DFT-r2SCAN predicts that Zr6CON2 (space group No. 146) has an interband ε2 (3 eV) of 11 and an interband ε2 (5 eV) of 8.9. DFT-r2SCAN gives D03 GaFe3 a reflectance (450 nm) of 50 %, a reflectance (550 nm) of 58 %, a reflectance (633 nm) of 57 % and a reflectance (650 nm) of 57 %.